Computed values

α-In2Se3-type monolayer of AlInSe2Te with Se-Al-Te-In-Se stacking from the bottom, the polar form is the one with its fourfold metal below, in the reversed form with its fourfold metal above, on the polar form's lattice; PBEsol (remark: not checked against measurements; the polar form is unstable); electrostatic potential step ΔV (upper minus lower vacuum): 1.185 V
2D heterojunction of monolayer GaS and polar α-In2Se3-structured monolayer Ga2Te3, 2×2 on √3×√3 cells, rotated by 30°, the polar layer strained to fit, the polar layer's dipole towards GaS, which lies on its fourfold side; optB86b-vdW (remark: not checked against measurements); electrostatic potential step ΔV (upper minus lower vacuum): 0.706 V